Simulation summary

| Formula | Space group | System | Theory | Remark | E_surf [J m⁻²] | observed |
|---|---|---|---|---|---|---|
| Ta2AsP(010) slab | Imm2, orthorhombic | 5.1 Å film | LDA | doubtful: it includes the strain energy of another functional's geometry | 3.0 | - |
| CdHg4Te5(100) slab | I-4m2, tetragonal | 9.4 Å film | SevenNet-l3i5 (machine-learned potential) | - | 0.1 | - |
| InAl2AsSb2(100) slab | I-4m2, tetragonal | 4.3 Å film | LDA | - | 0.6 | - |
| Al6C3SeS2(10-10) slab | P31m, trigonal | 10.4 Å film | PBE | doubtful: it includes the strain energy of another functional's geometry | 1.1 | - |
| InGaO3(0001) slab | R-3, rhombohedral | 14.1 Å film | LDA | doubtful: it includes the strain energy of another functional's geometry | 1.4 | - |
| SiC | R3m | (11-20) surface, 7.7 Å film | Tersoff (force field) | - | 2.3 | SiC (hexagonal, P63mc): mean surface energy = 3 J/m² |
| CuAl2-type AgIn2(101) slab | - | 11.1 Å film | PET-MAD-S 1.6 (machine-learned potential) | - | 0.6 | - |
| Sc2Ni2Sn(100) slab | P4/mbm, tetragonal | 7.1 Å film | SevenNet-l3i5 (machine-learned potential) | - | 1.2 | - |
| ZrTi2N3(10-10) slab | P-3m1, trigonal | 8.0 Å film | BLYP | doubtful: it includes the strain energy of another functional's geometry | 2.3 | - |
| α-lanthanum dicarbide(001) slab | - | 13.1 Å film | SevenNet-0 (machine-learned potential) | - | 0.7 | - |
| InScO3 | C2/m | (100) surface, 17.5 Å film | vdW-DF-C09 | doubtful: it includes the strain energy of another functional's geometry | 1.3 | - |
| GaAl2As3(100) slab | Imm2, orthorhombic | 10.2 Å film | PBE | - | 0.7 | - |